Computed values

When InSbSe in Pnma, orthorhombic is calculated with HSE06, the calculated smallest valence-to-conduction band separation at the same k-point is 1.43 eV.
We ran HSE06 without spin-orbit coupling, over all directions on Bi<sub>3</sub>O<sub>7</sub>Sb in P-1, triclinic (carriers: electrons) and found that its electron band mass is 0.80 m_0.
We ran HSE06 on Be<sub>3</sub>Se<sub>4</sub>Zn in P-43m, cubic and found that its calculated energy gap is 3.5 eV.
When Cd<sub>4</sub>SSe<sub>3</sub> in R3m, rhombohedral is calculated with r2SCAN, the calculated energy gap is 1.1 eV.
When the Cu<sub>2</sub>S<sub>4</sub>SiZn (011) surface in Pc, monoclinic is calculated with r2SCAN, the specific surface energy is 0.4 J m⁻².
When HgMg<sub>2</sub>Se<sub>3</sub> in Cmc2<sub>1</sub>, orthorhombic is calculated with HSEsol, the ε(0) is 9.
When GaLa<sub>3</sub>O<sub>6</sub> in Cmc2<sub>1</sub>, orthorhombic (temperature: 300, bands: hse06, doping: 19) is calculated with Boltzmann transport at a constant relaxation time (r2SCAN's bands fitted to HSE06's, with spin-orbit coupling), the thermopower at 300 K for 10¹⁹ cm⁻³ hole doping within the constant scattering time approximation is 499 μV/K, the m*<sub>cond</sub> (10¹⁹ holes/cm³, 300 K) is 4.00 m_0, the complexity factor at 300 K under 10¹⁹ cm⁻³ hole doping is 1.3, the maximum p-type power factor at 300 K (τ = 10 fs) is 8.8 μW/(cm K²), the maximum p-type power factor along the best axis at 300 K (τ = 10 fs) is 19.8 μW/(cm K²) and the p-type power factor anisotropy at 300 K (best-axis peak over worst-axis value at the same doping) is 8.1.
When HfMoSi in Pnma, orthorhombic is calculated with r2SCAN, the width of the photon-energy range with indefinite permittivity is 0.00 eV, the C*<sub>ab</sub> is 3, the CIELAB lightness is 78, the a* (+ red, − green) is -3, the color coordinate b* is 2 and the minimum principal-axis plasma energy ħω_p,min is 2.85 eV.
When O<sub>6</sub>Sn<sub>3</sub>W in C2/c, monoclinic is calculated with r2SCAN+rVV10, the incompressibility is 34 GPa.
We ran r2SCAN on Sr2YOsO6 in P21/c and found that its enthalpy of formation is -2.8 eV per atom.
When AlGeSr in P-6m2, hexagonal is calculated with r2SCAN, the shear modulus is 39 GPa and the elastic modulus (E) is 94 GPa.
We ran r2SCAN on Bi<sub>2</sub>CrTi<sub>4</sub> in I4/mcm, tetragonal and found that its incompressibility is 72 GPa.